Computed values

formula & case & method & remark & Bader charge of C (ground state) [e] & Bader charge of C (with the core hole, counting its charge) [e] & adsorbate's gain of Bader electrons with the core hole (which overstates the charge transfer) & range of the initial-state C 1s shifts over the like atoms (highest less lowest) [eV] \\
\hline
OH-terminated amorphous SiO2 (4.1 OH nm⁻²) & C atom (in a molecule with no bond to the surface; bonded to H, 2 C and Co; one of 5 alike) of intact adsorbed CoCp(CO)2, θ = 0.69 nm⁻² & r²SCAN on r²SCAN+rVV10 geometries & one small patch, and a learned potential made the glass; the surface is metastable, as it has a lower form & -0.04 & -1.23 & 0.06 & 0.27 \\